r2SCAN+rVV10 predicts that PH3 adsorbed on fluorinated β-Ga2O3(010), with 2.9 terminal F and 8.7 bridging F per nm² (coverage 0.73 per nm², intact) (remark: the surface is metastable, as it has a lower form; a bond of the surface opens) has a minimum P-Ga distance between adsorbate P and surface Ga of 2.36 angstrom and a largest Δr(P–H) upon adsorption of -0.021 angstrom.